First-principles data

compound & method & remark & highest occupied eigenvalue relative to the bulk VBM [eV] & lowest unoccupied level measured from the bulk CBM [eV] \\
\hline
the Σ17 (410)[001] symmetric tilt grain boundary in diamond-cubic Si & GGA-PBEsol & from thin grains and few k-points, so it can be tenths of an eV off & -0.20 & 0.21 \\
the Σ3 (77-5)/(-1 -1 11)[1-10] asymmetric tilt grain boundary in rock-salt MgO & r²SCAN & from thin grains and few k-points, so it can be tenths of an eV off; the two grains' band edges are offset, which narrows the gap; a lower structure may exist & 0.41 & -1.44 \\
(201) symmetric tilt boundary about the [010] axis in rutile-phase TiO$_2$ & r²SCAN & from thin grains and few k-points, so it can be tenths of an eV off; the two grains' band edges are offset, which narrows the gap; may depend on the cell's size & -0.10 & 0.12 \\
($\bar{3}$11) twin boundary of monoclinic HfO$_2$ & r²SCAN & from thin grains and few k-points, so it can be tenths of an eV off; the two grains' band edges are offset, which narrows the gap & 0.16 & -0.17 \\
Σ19 (331)[1-10] symmetric tilt grain boundary in diamond-cubic C & GGA-PBEsol & from thin grains and few k-points, so it can be tenths of an eV off & -0.13 & -0.44 \\
the Σ37 (610)[001] symmetric tilt grain boundary in diamond-cubic Ge & r²SCAN & from thin grains and few k-points, so it can be tenths of an eV off; may depend on the cell's size & -0.30 & 0.00 \\
the (-102) twin boundary in monoclinic ZrO2 & GGA-PBEsol & from thin grains and few k-points, so it can be tenths of an eV off & 0.29 & -0.11 \\
(101) symmetric tilt boundary about the [010] axis in rutile-phase SnO$_2$ & GGA-PBEsol & from thin grains and few k-points, so it can be tenths of an eV off & -0.07 & -0.03 \\
β-Ga$_2$O$_3$ ($\bar{1}$11) twin boundary & r²SCAN & from thin grains and few k-points, so it can be tenths of an eV off & 0.16 & -0.22 \\